Calculated properties

Q: What does r2SCAN+rVV10 shifted to the HSE06 gap give for Rb₆BrCl₅ in C2/m?
A: The refractive index at long wavelengths is 1.56, the electronic permittivity is 2.42, the refractive index at 589 nm is 1.57, the birefringence at long wavelengths is 0.000, the birefringence at 589 nm is 0.000 and the Abbe number is 48.

Task: estimate the r2SCAN+U result for KVOF3 in Pnma.
Answer: electron mass (along b) 5.2 m_e

Q: What does DFT-HSE06 give for ZrTe3 in Cmcm?
A: The theoretical band gap is 0.0 eV.
Experiment gives ZrTe3 (monoclinic, P21/m) a band gap of 0 eV (a metal, no gap).

Task: estimate the DFT-r2SCAN result for V₂PdO₆ in C2/m.
Answer: energy above hull 47 meV/atom, cohesive energy 5.40 eV/atom and density 5.05 g/cm³

Task: estimate the DFT-r2SCAN result for Cu₄Y in I4/mmm.
Answer: states at the Fermi level per eV per atom of its element (Y 4d) 0.79 and states at the Fermi level per eV per atom of its element (Cu 3d) 0.089

Task: estimate the r2SCAN+rVV10 result for ordered YTe₀.₅Se₀.₅ in P6₃/mmc.
Answer: width of hyperbolic range 0.00 eV and mean interband ε2 from 800 to 2500 nm 30

Task: estimate the DFT-r2SCAN result for Ti2Au8Zn in C2/m.
Answer: mean interband ε2 from 800 to 2500 nm 36

Task: estimate the r2SCAN shifted to the HSE06 gap result for Ti₂Zn₂CaO₇ in Imm2.
Answer: refractive index at 589 nm (along a) 2.14, refractive index at 589 nm (along b) 2.06 and refractive index at 589 nm (along c) 2.06

Task: estimate the DFT-r2SCAN result for Nb₄HfBa₃O₁₅ in P4bm.
Answer: nearest neighbours (Nb–O) 1.86 Å, nearest neighbours (Hf–O) 2.03 Å and nearest neighbours (Ba–O) 2.75 Å

Q: What does r2SCAN+rVV10 give for Fr2MnPo2 in Ibam?
A: The mean electron mass is 0.22 electron masses.

Q: What does DFT-r2SCAN give for GaIrV₆ in Amm2?
A: The resistivity times mean free path along worst axis is 37.5 ×10⁻¹⁶ Ω m².

Task: estimate the r2SCAN+U result for Cu₂NiTi₃P₆O₂₄ in P1.
Answer: mean Bader basin volume (Cu) 10.5 Å³, mean Bader basin volume (Ni) 8.5 Å³, mean Bader basin volume (Ti) 6.8 Å³, mean Bader basin volume (P) 2.8 Å³ and mean Bader basin volume (O) 15.0 Å³